{"formula": "Al3Sc", "sg": "Pm-3m", "case": "L12 structure, under a constant hydrostatic pressure of 4 GPa, in tension along [111], other stresses relaxed, stress and strain counted from the hydrostatic state", "xc": "PBEsol", "remark": "not checked against measurements; in r2SCAN an instability sets in before the peak", "ideal tensile strength (first maximum of the true stress) [GPa]": 20.6, "engineering strain at the peak of the tensile stress–strain curve [%]": 30}
{"formula": "W substituting for Cu at the Σ5 (310)[001] symmetric tilt grain boundary in fcc Cu", "case": "one W atom per 0.20 nm² of boundary, pulled along its normal at 0 K with the lateral lattice held, 40-site bicrystal 3.6 Å across at its narrowest with boundaries 12 Å apart", "xc": "RPBE", "remark": "not checked against measurements; usually a few % past an instability", "ideal tensile strength σ_max (peak normal stress) [GPa]": 16.6}
{"formula": "LiF", "sg": "No. 225", "case": "under uniaxial tension along [110], all other stress components relaxed", "xc": "PBEsol", "remark": "the same calculation in r2SCAN missed its lab check; in r2SCAN an instability sets in before the peak", "ideal tensile strength (first maximum of the true stress) [GPa]": 13.0}
{"formula": "Mo", "sg": "No. 229", "case": "ordered alloy with antimony at a site fraction x = 1/16 on the molybdenum sublattice, Mo₁₅Sb (Pm-3m), neutral cell, [100] uniaxial tension with lateral and shear stresses relaxed", "xc": "r²SCAN", "remark": "not checked against measurements; earlier instabilities weren't tested", "ideal tensile strength (first maximum of the true stress) [GPa]": 24.1, "engineering strain at the peak of the tensile stress–strain curve [%]": 13.7, "relative change in theoretical tensile strength σth vs. the pure host [%]": -23.7}
{"formula": "W", "sg": "No. 229", "case": "ordered V-for-W substitution (1 per 16 W sites), W₁₅V (Pm-3m), neutral cell, [100] uniaxial tension with lateral and shear stresses relaxed", "xc": "r²SCAN", "remark": "not checked against measurements; earlier instabilities weren't tested", "ideal tensile strength (first maximum of the true stress) [GPa]": 33.1, "engineering strain at the peak of the tensile stress–strain curve [%]": 17.5, "relative change in theoretical tensile strength σth vs. the pure host [%]": 2.4}
{"formula": "NbAl₃", "sg": "No. 139", "case": "D0₂₂ type, tensile loading along [100] superimposed on 4 GPa hydrostatic pressure held fixed, remaining stresses relaxed, stress and strain referred to the pressurized reference state", "xc": "PBEsol", "remark": "not checked against measurements; in r2SCAN an instability sets in before the peak", "ideal tensile strength (first maximum of the true stress) [GPa]": 23.6, "engineering strain at the peak of the tensile stress–strain curve [%]": 14.4}